We ran r2SCAN+rVV10 on Cs2HOCl (P2_1/m) and found that its ΔH_f is -1.80 eV atom⁻¹. When Ti6Bi2N (P-3m1) is calculated with GGA-PBEsol, the ΔH_f is -0.62 eV atom⁻¹.